According to r²SCAN, In on Hf's site near the interface of amorphous HfO2 on amorphous In3GaZn2O8 (2.1 Å into the amorphous HfO2 from interface 2, at a site bonded to 7 O) (remark: one site in one model; the glass itself may hold the carrier; involves a charge at which the stack's own anions bond to each other; the same calculation in HSE06 missed its lab check) has a transition level above valence band of amorphous In3GaZn2O8 (+1/-1) of 0.30 eV.